DFT results

Compound & Symmetry & System & Method & Remark & Result & experimental value \\
\hline
L12 Pt$_{3}$Sn & Pm$\bar{3}$m & Lu at the Sn position, 1 in every 8 substituted & r2SCAN+SOC & - & substitution energy -2.98 eV & - \\
gamma-Y$_{2}$Si$_{2}$O$_{7}$ & - & Ge at the Si position, 1 in every 8 substituted & DFT (PBEsol) & - & substitution energy 3.64 eV & - \\
TiSn2S2Se4 & P-3m1 & Sc substituting for Ti, 1 in 4 & vdW-DF-cx & doubtful: it includes the strain energy of another functional's geometry & substitution energy -0.87 eV & - \\
Sc$_{6}$Ag$_{5}$Sn & Immm & (001)-oriented surface, 14.4 Å thick & r2SCAN+D3(BJ) & - & surface energy 1.54 J/m² & - \\
Si2Te3 & P-31m & - & LAK & doubtful: it includes the strain energy of another functional's geometry & energy of formation 0.14 eV per atom & Si2Te3 (P-31c): formation enthalpy -18.3 kcal/mol (mass spectrometry of vapour) \\
PbSnS$_{2}$ & P3m1 & neutral S vacancy (next to 3 Pb), cell size N$_{atoms}$ = 36 & rev-vdW-DF2 & - & density of states within about 0.4 eV of the Fermi level 0.128 states/eV per atom & - \\
Mo$_{2}$C & R$\bar{3}$m & (11$\bar{2}$0)-oriented surface, 10.4 Å thick & hybrid DFT (HSE06) & - & work function 3.98 eV & Mo2C (phase not stated): work function 4.74 eV \\
Si$_{8}$C$_{7}$Ge & F$\bar{4}$3m & P at the C position (site 2 of 2), 1 in every 28 substituted & rVV10 & doubtful & net spin moment of the cell 0.001 μB; largest spin moment on one atom 0.000 μB & - \\